fluorinated monoclinic HfO2(-111), with 18.3 F per nm², etch step HCl(g) → Cl (on 1 Hf) + H (on 1 O), with the surface's Hf-F and Hf-F formed, and O-Hf and Hf-F parted (HCl splitting its H-Cl bond, starting over Hf and O), 1.31 nm² cell
functional: r2SCAN+rVV10
remark: the saddle covers only a later part of the step; the surface is metastable, as it has a lower form
Bader charge of the reacting O atom at the transition state: -1.31 e
Bader charge of the reacting Hf atom at the transition state: 2.78 e
Bader charge of the reacting Cl atom at the transition state: -0.53 e
Bader charge of the reacting H atom at the transition state: 0.55 e

α-cristobalite SiO2(101) surface with 4.9 single silanol groups/nm², reaction Zn-O-H* + GaMe3 → Zn-O-GaMe2* + CH4 (next cycle's ligand exchange; following O-H* + ZnMe2 → O-ZnMe* + CH4 and then O-ZnMe* + H2O → O-Zn(OH)* + CH4; the grafted Zn is bonded to one O and one OH of the surface), calculated in a cell of 1.63 square nanometers
functional: r2SCAN+rVV10
remark: charges from the smooth valence density
Bader charge on the reacting O atom in the transition state: -1.25 e
Bader charge on the reacting H atom in the transition state: 0.46 e
Bader charge on the reacting Ga atom in the transition state: 1.39 e
Bader charge on the reacting C atom in the transition state: -0.41 e

hydroxyl-covered monoclinic ZrO2(001) bearing 7.5 μ-OH per nm², etch step *Zr + *OH + HI(g) → *Zr-I + H2O(g) (HI turning OH into H2O), computational cell spanning 1.07 nm² in the surface plane
functional: r2SCAN+rVV10
remark: charges from the smooth valence density
Bader charge of the reacting O atom at the transition state: -1.30 e
Bader charge of the reacting I atom at the transition state: -0.18 e
Bader charge of the reacting H atom at the transition state: 0.15 e

C(100)-(2×1):H diamond with one H per dimer C, etch step (*C)2(*CH)CH + H2O(g) → (*C)2CH(OH) + *CH2 (H2O breaking the C-C dimer bond), computational cell spanning 1.01 nm² in the surface plane
functional: r2SCAN+rVV10
remark: the saddle may be that of another motion; charges from the smooth valence density
Bader charge of the reacting O atom at the transition state: -1.21 e
Bader charge of the reacting H atom at the transition state: 0.18 e